Calculated properties

| compound | symmetry | method | result |
|---|---|---|---|
| tetragonal Mg4CoCu3 | P4/mmm, no. 123 | DFT-r2SCAN | single-crystal elastic constant C13 58.56 GPa; single-crystal elastic constant C33 106.9 GPa; single-crystal elastic constant C44 68.52 GPa; highest spin magnetic moment among all atomic sites 1.574 μB; Hill-averaged Poisson ratio 0.248; longitudinal wave speed c_L in a polycrystal 5.317 km s⁻¹ |
| monoclinic Ca4Ni4Ga | C2/m, no. 12 | HISS | N(E) within ~0.2 eV of E_F 0.369 states/eV per atom |